Calculated properties

At the transition-state theory on rev-vdW-DF2//r2SCAN+rVV10 level, the reaction [C4H7O2]* + Hf(NMe2)4 → NMe2* + [C4H7O2]Hf(NMe2)3* (Hf(NMe2)4 = tetrakis(dimethylamido)hafnium) at a full inhibitor layer of butanoic acid (bound by nPrCOOH + OH* → C4H7O2* + H2O; 5.0 per nm²), less one molecule per cell, on a-HfO$_2$ slab with 6.7 surface OH per nm² (1.19 nm² cell, gas at 10 Pa) (remark: not checked against measurements; a higher saddle may lie on the way; from a constrained structure, not a true saddle; one patch of a glass that a learned potential made; with estimated vibrations) shows a log10 of the first-order rate constant for reaction of the adsorbed species, in s⁻¹, at 250 °C of -22.9.
At the transition-state theory on optB88-vdW//r2SCAN+rVV10 level, the reaction O-H* + Ru(acac)2(CO)2 → O-Ru(acac)(CO)2* + Hacac (Ru(acac)2(CO)2 = bis(acetylacetonato)dicarbonylruthenium) at a full inhibitor layer of acetic acid (bound by AcOH + OH* → C2H3O2* + H2O; 0.7 per nm²) on SiOCH, modeled as methylated amorphous SiO$_2$ with 2.8 Si-CH$_3$ and 1.4 OH per nm² (1.45 nm² cell, gas at 10 Pa) (remark: not checked against measurements; crowded by its periodic images; from a constrained structure, not a true saddle; one patch of a glass that a learned potential made; the slab may have a lower form; the top may be a constrained point on the way into the layer; with estimated vibrations) shows an Arrhenius activation energy referenced to the adsorbed state at 250 °C of 2.00 eV and a log10 of the first-order rate constant for reaction of the adsorbed species, in s⁻¹, at 250 °C of -7.6.
According to transition-state theory on rev-vdW-DF2//r2SCAN+rVV10, the reaction TiCl4 → TiCl3* + Cl* at a full inhibitor layer of bis(dimethylamino)dimethylsilane (bound by SiMe2(NMe2)2 → SiC6H17N2* + ½ H2; 1.9 per nm²) on clean (0001) surface of ruthenium (1.57 nm² cell, gas at 10 Pa) (remark: not checked against measurements; from a constrained structure, not a true saddle; the adsorbed precursor is ionized, so this holds only at about one per cell; the inhibitors move aside, over an unknown barrier; the rate leaves out the wait in a deeper state, so may be far too fast; the top may be a constrained point on the way into the layer; with estimated vibrations) has a log10 of the first-order rate constant for reaction of the adsorbed species, in s⁻¹, at 250 °C of 8.6.
According to transition-state theory on optB88-vdW//r2SCAN+rVV10, (dimethylamino)dimethyl(3,3,3-trifluoropropyl)silane adsorbed on clean (100) surface of TiN (1.16 nm² cell, gas at 10 Pa) (remark: not checked against measurements) has a log10 of the equilibrium fractional coverage by the intact molecule at 250 °C, ignoring reactions of -3.7.
According to transition-state theory on rev-vdW-DF2//r2SCAN+rVV10, the reaction [C6H5N]H* + SiH3(NiPr2) → [C6H5N]SiH3* + HNiPr2 (SiH3(NiPr2) = (diisopropylamino)silane) at a full inhibitor layer of aniline (bound by aniline → C6H6N* + ½ H2; 2.7 per nm²) on clean (110) surface of tungsten (1.48 nm² cell, gas at 10 Pa) (remark: not checked against measurements; an unconfirmed saddle; other bonds change too; the true top may be higher; with estimated vibrations) has a log10 of the net turnover frequency in s⁻¹ at 150 °C, neglecting competing reactions of 4.3, a log10 of the net turnover frequency in s⁻¹ at 250 °C, neglecting competing reactions of 4.3 and a log10 of the net turnover frequency in s⁻¹ at 350 °C, neglecting competing reactions of 4.3.